Computed values

Task: estimate the r²SCAN+rVV10//rev-vdW-DF2 result for the reaction RhCp(CO)2* → Rh(CO)2* + (Cp)* on Rh(111) precovered with 5.1 H per nm² (1.57 nm² cell) (remark: the same calculation in rev-vdW-DF2 missed its lab check on clean surfaces' barriers; only an estimate, as no saddle converged; the slab's lower magnetic state isn't used; DFT didn't follow the whole path).
Answer: activation barrier relative to the adsorbed reactant 0.49 eV and E_a,app (from the gas-phase reactant) -3.13 eV

Q: What does rev-vdW-DF2 give for the reaction ring-C6* → chain-C6* on Co/Si-terminated CoSi(100) (chain-C6: a chain of bare carbon atoms, ring-C6: a ring of bare carbon atoms) (remark: this method missed its lab check; the surface itself rearranges; the barrier may be too low, as DFT didn't follow the whole path)?
A: The activation barrier relative to the adsorbed reactant is 0.57 eV.